Computed values

## TiAu3 in Pm-3m
HISS results
computed bandgap: 0.0 eV

## ordered Hf0.5Zr0.5O2 in P4/nmm, No. 129
HSE06 results
computed bandgap: 5.1 eV

## cubic Mn3B7O13Br boracite, uud state
PBEsol0 results
computed bandgap: 5.4 eV

## ordered Cd0.125Hg0.375Zn0.5Se in P3m1, No. 156
SOGGA results
computed bandgap: 0.0 eV

## WCo3Si5 in I-4m2, +0.8% biaxial strain in the (001) plane
HSE06 results
computed bandgap: 0.0 eV

## Ag4Sn in R-3m, No. 166
AM05 results
computed bandgap: 0.0 eV

## Ag2PdAl3 in P3m1, No. 156
PBEsol results
computed bandgap: 0.0 eV

## Ni4Co2AuIn3 in Pm, No. 6, (001)-plane biaxial strain: -0.75%
HSE06 results
computed bandgap: 0.0 eV

## MnFe4Co2Pt in I4/mmm, No. 139, constrained to the MnFe4Co2Ni lattice
HSE06 results
computed bandgap: 0.0 eV

## Nb2MoSe4Te2 in P3m1, No. 156
vdW-DF results
computed bandgap: 0.0 eV

## CoPtNiGa in P4/nmm
HISS results
computed bandgap: 0.0 eV

## ordered In0.8Ga0.2Sb0.8As0.2 in I-4m2, No. 119
HSE06 results
computed bandgap: 0.3 eV

## ordered AlP0.625As0.375 in Pm, No. 6
HSE06 results
computed bandgap: 2.0 eV

## C6H7N3OS in P21/c, No. 14
HSE06+D3 results
computed bandgap: 3.5 eV

## hcp copper in P63/mmc, No. 194
HSE03 results
computed bandgap: 0.0 eV
expt.: Cu (phase not stated): band gap = 0 eV (a metal, no gap)

## cubic potassium manganese chloride, at 4 gigapascals
LDA results
computed bandgap: 1.9 eV

## CrZn6Ga6 in C2/m, No. 12
PBEsol+SOC results
computed bandgap: 0.0 eV

## Zr3Al4 in Immm, No. 71
SOGGA11 results
computed bandgap: 0.0 eV

## C2HgN2Se2 in C2/m, No. 12
r2SCAN+D4 results
computed bandgap: 2.1 eV

## ordered Be2MgSe0.5Te2.5 in Cm, No. 8
PBEsol results
computed bandgap: 2.0 eV

## SnSb2Se2Te2 in Imm2, No. 44
GAM results
computed bandgap: 0.0 eV

## Cs2SnBrCl3I2 in Amm2, No. 38
GW (G₀W₀@HSE06) results
computed bandgap: 3.5 eV

## C7H8S in P21, +1.2% biaxial strain in the (010) plane
SCC-DFTB+LJ (tight binding) results
computed bandgap: 4.4 eV

## β-iron disilicide, at 2 gigapascals
M08-SO results
computed bandgap: 3.8 eV
expt.: FeSi2 (β, Cmce) at ambient pressure: band gap = 0.85 eV (direct, approximate)